DFT results

Ga₂NaPt₃ [P6/mmm, #191], element: Na | PBEsol, harmonic | PBEsol rms displacement of Na along one axis at 298 K 0.192 Å